Simulation summary

formation of SiH2(CH2)(CH3) and H2O from SiH2(CH3)2 and OH via gas-phase abstraction / PW6B95-D3(BJ)//ωB97X-D3(BJ) / enthalpy of reaction at 298 K -64.3 kJ/mol
bare, unpassivated (100) TiN, O atom (bonded to Ti of the surface) of the adsorbed product of the step RuO4 → RuO3* + O*, adsorbed at an areal density of 0.86/nm² / r²SCAN on r²SCAN+rVV10 geometries (remark: may be in another magnetic state; the product may have lower forms) / ground-state QTAIM charge of O -0.92 e / Bader charge of O with the core hole (hole charge included) -0.61 e / Bader electrons gained by the adsorbate upon core-hole creation (overestimates the charge transfer) 0.72
gaseous In(MeCp)Me2, name: dimethyl(methylcyclopentadienyl)indium / ωB97X-D3(BJ) / smallest indium–carbon internuclear separation (central atom to ligand) 2.130 Å / maximum centre-to-ligand In–C distance 3.232 Å / ∠C–In–C 132 ° / smallest C-In-MeCp angle 94 degrees / largest C-In-MeCp angle 134 degrees
gas-phase oxidative addition Ru(dmbd)(CO)2 + CH3OH → RuH(CH3O)(dmbd)(CO)2, dmbd: 2,3-dimethylbutadiene / ωB97M-V//ωB97X-D3(BJ) (remark: this method missed its lab check on transition metals' reaction enthalpies; a species has a lower, rearranged form; the path may end in a higher isomer of the product) / enthalpy of reaction at 298 K 5.2 kJ/mol / Gibbs free energy change for the reaction at 100 °C and 1 bar 71.0 kJ/mol / Gibbs free energy change for the reaction at 200 °C and 1 bar 88.7 kJ/mol / Gibbs free energy change for the reaction at 300 °C and 1 bar 106.2 kJ/mol / Gibbs free energy change for the reaction at 400 °C and 1 bar 123.4 kJ/mol
clean NiSi(010) (Pnma setting, b the shortest axis), C atom (bonded to F, and to 2 Si and Ni of the surface) of intact adsorbed CF, adsorbed at an areal density of 0.89/nm² / RPBE ΔSCF on r²SCAN+rVV10 geometries (remark: not checked against measurements; the thin slab distorts; the surface is metastable, as it has a lower form; a bond of the surface opens) / ΔBE(C 1s) vs. C bonded to 4 H in gas-phase CH4, after adding the work function Φ of the adsorbate-free surface -2.00 eV
hexagonal molybdenum phosphide MoP (P-6m2), isolated [2-1-10] nanowire with a diameter of 1.21 nm, made, Mo13P13 per period, 26 atoms in total / r²SCAN (remark: this method missed its lab check on elements' work functions; magnetic here, unlike the bulk, perhaps spuriously) / work function 4.51 eV
bare a-InGaZnO4 surface, surface Zn atom (bonded to 3 O, and to N of the adsorbate; 1.5 Å below the adsorbate-free surface's top heavy atom; one of 2 alike) beside intact adsorbed SiMe2(NMe2)2, adsorbed at an areal density of 0.86/nm² / r²SCAN on r²SCAN+rVV10 geometries (remark: one small patch, and a learned potential made the glass) / ground-state QTAIM charge of Zn 1.27 e / Bader charge of Zn with the core hole (hole charge included) 1.84 e / spread of the Zn 2p3/2 initial-state shifts across like atoms (highest minus lowest) 0.15 eV
bare W(110), HfCl4 adsorbed on a full inhibitor layer of tris(dimethylamino)(methyl)silane (bound by SiMe(NMe2)3 → SiC5H15N2* + C2H6N*; 1.3 per nm²), 1.48 nm² cell / rev-vdW-DF2//r²SCAN+rVV10 (remark: not checked against measurements) / energy of molecular adsorption, with negative values meaning bound -0.40 eV
monoclinic HfO2 (P21/c), Sr on Hf's site, net spin 0 μB at charge 0 and 1 μB at charge -1, in a metastable form at charge 0 / r²SCAN (remark: one charge is never the lowest (negative U); from an extrapolated curve; such values missed their lab check) / ΔE_rel at q = 0, initial geometry q = -1 4.48 eV / SHR in charge state 0, from the geometry of charge state -1 110
zinc selenide ZnSe, copper dopant on a zinc site, Δμi = 0 for all elements, relative to the elemental phases / HSE (remark: not checked against measurements) / E_form (EF at midgap) 1.35 eV / q minimizing the formation energy E_f(q) at EF = Eg/2 above the VBM -1 e / E_form at the VBM (q = 0) 1.88 eV / E_form at the VBM (q = -1) 2.56 eV
CHOH(ads) → COH(ads) + H(ads) on Si-terminated TaSi2(10-12) / optB88-vdW//rev-vdW-DF2 (remark: the same calculation in rev-vdW-DF2 missed its lab check; the surface itself rearranges) / reaction barrier measured from the adsorbed reactant 0.73 eV
second transition state in the aqueous cleavage of the Si-N bond of SiF3-NHSiH3 (a cluster model of silicon nitride) by F⁻ with NH4⁺, 3 further explicit waters, etchant at 1 mol/L, its parts already together, associative path; at this point: Si-O forms / B3LYP-D4/C-PCM / distance between the central Si and the leaving N 1.747 Å / imag. freq. (abs. value) 88 1/cm / length of the partially formed Si-O bond 2.518 Å / attack angle relative to the bond to the leaving group 82 °